## Mg<sub>3</sub>Si<sub>2</sub> (P4/mbm)
HSE06 results
lowest optical phonon at the zone centre (negative if imaginary): 139.7 cm⁻¹

## NaRbTe (F-43m)
PET-OMAD-S (machine-learned potential) results
lowest optical phonon at the zone centre (negative if imaginary): 97.29 cm⁻¹

## AgCuCdSnS<sub>4</sub> (I-4)
PET-MAD-S 1.6+D3(BJ) (machine-learned potential) results
lowest optical phonon at the zone centre (negative if imaginary): 40.36 cm⁻¹
mean lattice thermal conductivity at 300 K: 1.215 W/(m K)
lattice thermal conductivity across the c axis at 300 K: 1.330 W/(m K)
lattice thermal conductivity along the c axis at 300 K: 0.984 W/(m K)
mean lattice thermal conductivity at 300 K with a single isotope of each element: 1.220 W/(m K)

## BaAu<sub>3</sub>Ga<sub>2</sub> (P6/mmm), on the lattice of BaPd3Ga2
HSE06 results
lowest optical phonon at the zone centre (negative if imaginary): 48.80 cm⁻¹

## ZrTi<sub>5</sub>Ga<sub>2</sub>N<sub>2</sub> (Amm2)
PET-MAD-S 1.6 (machine-learned potential) results
lowest optical phonon at the zone centre (negative if imaginary): 121.5 cm⁻¹

## D022 TaNi3 (I4/mmm), +2.4% biaxial strain in the (100) plane, other dimensions held
EAM (force field) results
lowest optical phonon at the zone centre (negative if imaginary): 140.9 cm⁻¹

## CaZrTi<sub>2</sub>O<sub>7</sub> (C2)
rigid-ion Morse (force field) results
remark: doubtful: it relaxed to a cell whose proportions differ from the given one's by over 8%
lowest optical phonon at the zone centre (negative if imaginary): -55.40 cm⁻¹

## cubic Laves phase NbCr<sub>2</sub>, +1.5% biaxial strain in the (001) plane
MACE-MPA-0 (machine-learned potential) results
lowest optical phonon at the zone centre (negative if imaginary): 140.5 cm⁻¹